First-principles data

Crystal  Space group  System  Theory  Remark  Result
vacancy-compensated Ca-doped Pca2₁ Hf0.5Zr0.5O2, Ca on 9.38% of cation sites and vacancies on 4.69% of O sites  -  fully relaxed, one Zr15Hf14Ca3O61 special quasirandom structure (SQS), single-domain, x_1 along the long axis and x_3 along P, with P referenced to fluorite  PBEsol  not checked against measurements; a more distorted form of the stress-free polar phase is lower  piezoelectric constant d33,f of a clamped film (along c) -1.84 pm/V
Ge  Fd-3m  Sn on Ge's site at the perfect screw dislocation, Burgers vector 1/2⟨110⟩, line along ⟨110⟩, core structure: glide set, reconstructed with a double period, one defect per 16.1 Å of line  dielectric-dependent r2SCAN hybrid on r2SCAN geometries  the same calculation in r2SCAN missed its lab check in Si; an electronic state is unsure  binding energy to the dislocation (positive if they attract, charge 0) 0.21 eV
CoCl2 (10-14) surface  -  reaction Co* + 2 Cl* + THF(g) → Co vacancy + CoCl2(THF)(g) at a top Co atom (originally bonded to 5 Cl), lateral cell area of 1.49 nm²  ωB97M-V//r2SCAN+rVV10  not checked against measurements  overall reaction energy per atom removed 2.08 eV
Rh adatom on W(211)  -  -  transition-state theory on PBEsol  the same calculation in r2SCAN+rVV10 missed its lab check on barriers  rate per path of hopping in the easiest direction (25 °C) 2600 s⁻¹; rate per path of hopping in the easiest direction (100 °C) 160000 s⁻¹; rate per path of hopping in the easiest direction (250 °C) 1.7e+07 s⁻¹; rate per path of hopping in the easiest direction (400 °C) 2.3e+08 s⁻¹
Ni2Si  Pnma, no. 62  freestanding NW (wire axis ∥ [010], D = 0.47 nm), 6 atoms per unit cell, composition Ni4Si2  PBEsol on rescaled r2SCAN geometries  -  density of states at the Fermi level 0.526 states/(eV atom)
indium-doped wurtzite Al0.75Sc0.25N (8.33% of cation sites)  -  zero stress, single Al32Sc12In4N48 SQS, homogeneous polarization switching via the nonpolar h-BN-like phase  LDA  not checked against measurements  switching barrier 113.0 meV per formula unit; energy of the reversed state relative to the start, with the dopants left in place 8.7 meV per formula unit; spontaneous polarization (half the charge switched along c) 117.7 μC/cm²
short-circuited WSi2(110)/ZrO2(001)/WSi2(110) capacitor with a ferroelectric Pca2_1 film  -  8 cation planes thick, tetragonal WSi2 strained to fit the film, abrupt single-domain model, polarization counted from cubic fluorite  LDA on r2SCAN+rVV10 geometries  not checked against measurements; the electrode is strained by up to 7.2%  out-of-plane electric field in the film (negative if it opposes the polarization) 3.5 MV/cm
bare Pd(111)  -  etch step CH3F(g) → CH3 (on 1 Pd) + F (on 3 Pd) (CH3F breaking its C-F bond), 1.05 nm² cell  r2SCAN+rVV10  r2SCAN+rVV10's magnetism here may be an artefact  zero-point correction to the activation barrier (from the adsorbed state) -0.12 eV; zero-point correction to the transition-state energy (relative to the separated reactants) -0.11 eV; zero-point correction to the adsorption energy before reaction 0.02 eV; zero-point correction to the reaction energy (from the separated reactants to the product) -0.09 eV
BiCl + O⁻ channel of DEA to gaseous BiOCl  -  -  PBE0-D3(BJ)//ωB97X-D3(BJ)  not checked against measurements  thermochemical threshold energy at 0 K 1.88 eV
amorphous phase of In-Ga-Zn-O with 3:2:1 cation stoichiometry  -  O atom (neighbours Ga at 1.80 Å (which has 5 O), Zn at 2.03 Å (5 O), In at 2.11 Å (6 O)), quenched sample no. 2, free of defects  HSE06 ΔSCF on r2SCAN geometries  not checked against measurements; a learned potential made the glass  core-level O 1s binding-energy shift (relative to its element's mean in the defect-free film) -0.77 eV
Mo  Im-3m, no. 229  [0-11] step (for a miscut toward (100)) on the (211) surface, 7-fold coordinated Mo atom (neighbors within 3.25 Å) on the stepped (12 5 5) surface with 15.3 Å wide terraces and unreconstructed single-layer steps  PBEsol  -  outward displacement from the bulk site (normal to the vicinal surface) -0.22 Å; mean change in its bond lengths from the bulk -3.7 %; centre of its occupied d states (relative to the Fermi level) -2.09 eV
surface step WO2Cl2* + SiI3* → WO2Cl* + SiClI3* on the silicon-terminated (112) face of tetragonal WSi2  -  -  harmonic transition-state theory on rev-vdW-DF2  this method missed its lab check on barriers; only an estimate, as no saddle converged; further bonds break past the saddle  log10 of the forward rate constant in s⁻¹ (200 °C, per site at unit coverages) 0.3; log10 of the forward rate constant in s⁻¹ (300 °C, per site at unit coverages) 2.5; log10 of the forward rate constant in s⁻¹ (400 °C, per site at unit coverages) 4.0
product complex for the gas-phase ligand-exchange reaction Ga(CH3)3 + BCl3 → Ga(CH3)2Cl + BCl2CH3  -  spin multiplicity 1  ωB97X-D3(BJ)  -  Ga-C distance (bond that the reaction breaks) 4.32 Å; Ga-C Mayer bond order (bond that the reaction breaks) 0.00; B-Cl distance (bond that the reaction breaks) 1.97 Å; B-Cl Mayer bond order (bond that the reaction breaks) 0.81; Ga-Cl distance (bond that the reaction forms) 2.39 Å; Ga-Cl Mayer bond order (bond that the reaction forms) 0.48
gaseous RuO3  -  name: ruthenium trioxide  ωB97M-V without VV10//ωB97X-D3(BJ)  -  dipole moment 0.00 D; mean static electronic polarizability 6.50 Å³
non-polar orthorhombic (Pbcn) HfO2 with Al on 12.5% of the cation sites, Ti on 6.25% of the cation sites and compensating vacancies on 3.12% of the O sites  -  stress-free, one quasi-random Hf26Al4Ti2O62 cell  r2SCAN+rVV10  -  mean Bader charge of Al 2.59 e; mean Bader charge of Hf 2.73 e; mean Bader charge of Ti 2.34 e; mean Bader charge of O -1.39 e
gaseous GaMe2(OtBu)  -  name: (tert-butoxo)dimethylgallium  ωB97X-D3(BJ)  -  Hirshfeld charge on the Ga atom 0.55 e; Hirshfeld charge on each methyl ligand -0.14 e; Hirshfeld charge on the tert-butoxo ligand -0.26 e